Calculated properties

Formula, Space group, System, Theory, Result
hexagonal MoSiC2, #186, "Sb(Si), site fraction 1/8", DFT-PBE, substitution energy 2.9 eV
rhombohedral ordered Cd0.5Zn0.5S, #160, "(11-20)-oriented surface, slab thickness = 6.0 Å", HSE06@PBE, calculated min. direct gap 2.990 eV
B3 ZnO, -, "(110)-oriented surface, slab thickness = 6.4 Å", DFT-r2SCAN, nearest-neighbor distance averaged over all atoms 1.904 Å; film thickness (nucleus to nucleus) 4.855 Å; shortest interatomic distance 1.859 Å
orthorhombic ordered Sc0.5In0.5N, #59, "(010)-oriented surface, slab thickness = 4.6 Å", DFT-PBEsol, surface energy γ 1.0 J/m^2